{"compound": "ReTcTe4", "space_group": "P-1", "method": "HSE06", "calculated smallest direct band-gap energy Eg,dir [eV]": 0.93}